Simulation summary

cubic SiC (space group F-43m, No. 216), substitutional Bi on the Si site at the (111) intrinsic stacking fault, defect charge of +1 | HSE06 on r²SCAN geometries (VASP) (remark: not checked against measurements; uncertain by about 0.01 eV from the potential step across the fault) | dopant segregation energy at the site closest to the fault plane, taken from the side of the polar fault with the lower dopant energy, negative values meaning segregation is favored: 0.122 eV | dopant segregation energy at the most favorable site near the fault, taken from the side of the polar fault with the lower dopant energy, negative values meaning segregation is favored: 0.060 eV
C-substituted SiGe (F-43m, Si-site dopant fraction 6.25%, dopant concentration 1.5×10²¹ cm⁻³), ordered alloy, neutral dopants in a periodic supercell, undoped r2SCAN lattice parameters, without SOC | DFT (r2SCAN) (remark: not checked against measurements) | v_doped/v_undoped (conduction band velocity, supercell folding corrected, at the filling level for one electron per dopant): 0.91 | fraction of spectral weight remaining in the unfolded conduction band at the one-electron-per-dopant filling level: 76 % | C character of the conduction band at the Fermi level corresponding to one electron per dopant: 6.4 % | contribution of the replaced host atom to the conduction band before doping, at the Fermi level for one electron per dopant: 3.0 %